{"formula": "clean (110) surface of In0.5Ga0.5As", "case": "surface As atom (bonded to 2 Ga and In, and to Mo of the adsorbate; 0.4 Å below the adsorbate-free surface's top heavy atom) beside intact adsorbed MoO2Cl2, coverage 0.69 per nm²", "xc": "r2SCAN ΔSCF on r2SCAN+rVV10 geometries", "remark": "its lab check passed, but had no case like this; the alloy is an ordered stand-in", "ΔBE(As 3d5/2) vs. the substrate peak [eV]": 0.40, "As 3d5/2 BE shift from the substrate line (initial-state part only) [eV]": 0.36, "relaxation contribution to the As 3d5/2 chemical shift with respect to the substrate peak [eV]": 0.04}